Calculated properties

## La3Sn2Tl4 (C2/m, monoclinic)
DFT-r2SCAN results
mean distance from the Tl site to its 3 nearest neighbours: 2.982 Å